Q: What does r²SCAN+rVV10 give for Ta17Se3S4 (space group P4/nmm)?
A: The elongation of the crystal's equilibrium form is 1, the flatness of the Wulff polyhedron is 4.91, the fractional area of the dominant set of symmetry-equivalent faces on the Wulff polyhedron is 71 %, the average surface energy γ$_{avg}$ of the Wulff particle is 0.85 J m-2, the energy of formation of a 5 nm nanocrystal is -0.369 eV/atom and the sphericity Ψ of the equilibrium particle shape is 0.62.

Q: What does r²SCAN+rVV10 give for BaBi$_2$O$_4$ (space group C2/m, #12)?
A: The ΔH$_f$ is -1.88 eV/atom.